Simulation summary

* paraelectric lithium metatantalate, at 4 GPa: PBEsol (remark: doubtful) hole mass (harmonic mean over directions) 0.737 m_e
* Ge3Hf3N8 [P-6], -3% biaxial strain in the (0001) plane: TPSS hole mass (harmonic mean over directions) 1.512 m_e
* ordered Ge2.5Si0.5N4 [F-43m], +3% biaxial strain in the (111) plane: PBE (remark: doubtful) hole mass (harmonic mean over directions) 0.749 m_e
* Cs2RbInF6 [Fm-3m], -3% uniaxial strain along [111]: PBEsol (remark: doubtful) hole mass (harmonic mean over directions) 1.793 m_e
* ordered ZnSe0.5Te0.5 [P3m1]: r2SCAN hole mass (harmonic mean over directions) 0.312 m_e
* Zn5S3Se2 [R3m], at 3 GPa: r2SCAN+D3(BJ)-ATM hole mass (harmonic mean over directions) 0.392 m_e
* CsPbFBr2 [P4/mmm], -2.25% uniaxial strain along [110]: PBE hole mass (harmonic mean over directions) 0.228 m_e, energy relative to the unstrained cell 1.069 meV/atom, uniaxial stress, positive in tension -0.392 GPa
* MgCd5S3Se3 [P3m1]: r2SCAN hole mass (harmonic mean over directions) 0.377 m_e
* t-hafnium(IV) oxide, -3.6% biaxial strain in the (100) plane, other dimensions held: PBEsol (remark: doubtful) hole mass (harmonic mean over directions) 0.974 m_e
* Mg2Zn2S3Se [Amm2], -1% biaxial strain in the (100) plane: optB88-vdW hole mass (harmonic mean over directions) 0.476 m_e, energy relative to the unstrained cell 1.726 meV/atom, mean in-plane stress, positive in tension -1.058 GPa
* ScSbO4 [Cmmm], +3.6% shear strain between [001] and [010]: LDA hole mass (harmonic mean over directions) 1.680 m_e
* TiSiC2 [P3m1], -1.2% biaxial strain in the (0001) plane: RPBE (remark: doubtful) hole mass (harmonic mean over directions) 0.905 m_e
* Nb2SnO6 [P-3m1], at 6 GPa: r2SCAN hole mass (harmonic mean over directions) 1.428 m_e
* ordered Mg0.5Zn0.5O [Pmc21], +1.6% uniaxial strain along [100]: LDA hole mass (harmonic mean over directions) 1.030 m_e, energy relative to the unstrained cell 1.133 meV/atom, uniaxial stress, positive in tension 1.959 GPa
* chalcopyrite magnesium silicon nitride, -1% uniaxial strain along [001]: revPBE (remark: doubtful: the differences between the cells may be largely numerical noise or rounding) hole mass (harmonic mean over directions) 1.436 m_e
* Li7NbO6 [R3]: vdW-DF-cx hole mass (harmonic mean over directions) 1.237 m_e
* ordered Ge2.5Sn0.5N4 [Pm], -1% biaxial strain in the (100) plane: PBE (remark: doubtful) hole mass (harmonic mean over directions) 3.658 m_e
* ordered Sn0.2Si0.8C [P3m1], -3% uniaxial strain along [1-100]: GFN1-xTB (tight binding) hole mass (harmonic mean over directions) 1.106 m_e, energy relative to the unstrained cell 11.66 meV/atom, uniaxial stress, positive in tension -10.69 GPa
* Sn2HfS6 [P-3m1], -3% biaxial strain in the (0001) plane: r2SCAN+D3(BJ) hole mass (harmonic mean over directions) 0.388 m_e, energy relative to the unstrained cell 23.86 meV/atom, mean in-plane stress, positive in tension -5.810 GPa
* CaSrSn2O6 [I-42m]: PBE (remark: doubtful) hole mass (harmonic mean over directions) 1.655 m_e
* fluorite calcium difluoride: LDA hole mass (harmonic mean over directions) 1.799 m_e
* Sn2CdHgTe4 [Cm]: PBEsol hole mass (harmonic mean over directions) 0.244 m_e
* K3TaO8 [I-42m], -1.6% biaxial strain in the (001) plane: r2SCAN (remark: doubtful) hole mass (harmonic mean over directions) 3.707 m_e
* SnHfO3 [Pm-3m], at 3 GPa: GLLB-SC hole mass (harmonic mean over directions) 0.461 m_e